DFT results

crystal; method; result
rhombohedral LaAlO3(01-12)/tetragonal BiOF(001); r2SCAN+rVV10; shortest interatomic distance across the interface 2.37 angstrom
cubic ScPd3(111)/rhombohedral Sr3V2O8(0001); r2SCAN+rVV10; "shortest interatomic distance across the interface 2.33 angstrom; interface dipole barrier 3.73 eV"
Pm-3m Ti3InN(100) on Fd-3m C(100); r2SCAN+rVV10; shortest interatomic distance across the interface 2.01 angstrom
trigonal Ta2C(0001)/cubic LiF(100), coincidence cell 2; r2SCAN+rVV10; "shortest interatomic distance across the interface 2.42 angstrom; interface dipole barrier 2.66 eV"
Fm-3m Cu(111) on I41/amd NbBO4(110); r2SCAN+rVV10; shortest interatomic distance across the interface 1.97 angstrom
W(110) (Im-3m)/cubic GaN(110); r2SCAN+rVV10; "shortest interatomic distance across the interface 2.26 angstrom; interface dipole barrier 0.978 eV"
cubic Pt(111)/cubic PbPo(111); r2SCAN+rVV10; "shortest interatomic distance across the interface 2.68 angstrom; interface dipole barrier 2.18 eV"
tetragonal MnAl(001)/monoclinic Ni3Sn4(100), coincidence cell 3; r2SCAN+rVV10; "shortest interatomic distance across the interface 2.39 angstrom; interfacial contact potential -0.649 eV"